DFT results

thortveitite-type Ge$_2$O$_7$Sc$_2$, (110) surface, terminated by 2 O, with Sc beneath | r2SCAN | filled surface states above valence top: 0.41 eV | tensile surface stress averaged over directions: 1.9 N/m
C$_2$H$_{10}$CdCl$_4$N$_2$ (P2$_1$/c), (100) surface, terminated by half a layer of Cd, with Cl beneath | r2SCAN+rVV10 | filled surface states above valence top: 0.12 eV | tensile surface stress averaged over directions: 0.2 N/m